Crystal  Space group  Case  Method  Remark  Result
half-Heusler LiMgSb  F-43m  interstitial H  r2SCAN+rVV10  -  binding energy of a single interstitial H atom -1.63 eV; relaxation volume of one H interstitial 2.8 Å^3; ΔM_tot of the cell on adding one H atom 0.96 Bohr magnetons
ZnBeS2  Pca21  -  HSE  -  ΔHf -1.07 eV atom⁻¹
CuAuBe4  F-43m  -  r²SCAN  -  net magnetic moment μ 0.00 μB/atom
Na2Si4O9  P2_1/c  -  HSE  -  computed minimum direct energy gap 6.69 eV
NaLiO  Pnma  -  TDDFT on the F centre (PBE0, in an embedded cluster)  -  average TD-DFT excitation energy of the F-center absorption band 4.35 eV; lowest F-center absorption energy (TDDFT) 4.06 eV; TD-DFT splitting of the F-centre absorption band 0.48 eV
HgF2·H2O  P4/nmm  -  r2SCAN+rVV10  -  net magnetic moment μ 0.00 μB/atom
Ba4Te3  R-3m  -  r2SCAN+rVV10  -  V/N 48.2 Å3/atom
SbAsOSeS  P2_1/c  -  r2SCAN+D4  -  ΔHf -0.55 eV atom⁻¹
LuZnAsO  R-3m  H_{i}  r2SCAN, against HSE06's band edges  -  defect formation energy of interstitial hydrogen in the +1 charge state for EF at the top of the valence band 1.91 eV
TlBi7Ga16O36  Pm  -  r2SCANh  -  V/N 12.9 Å3/atom
Bi12AlO20  I23  -  r2SCAN+rVV10  -  V/N 15.3 Å3/atom
Gd3Al5O12  Ia-3d  (100) face  r²SCAN  may be polar  specific surface energy 2.39 J m-2